With LAK on r2SCAN geometries, we obtain for a Zn atom (bonded to 4 O; 3.20 Å from the defect) at two interstitial H from a split H2 (charge 0; as one H on metal and a hydroxyl; the metals nearest to either H are Zn at 1.6 Å, Zn at 2.4 Å, Zn at 2.5 Å, In at 2.6 Å and In at 2.7 Å) in a-InZnO (In:Zn = 1:5) (remark: such values missed their lab check; a learned potential made the glass; includes a lasting rearrangement of the glass) a ⁶⁷Zn NQCC (C_Q) of 28.0 MHz.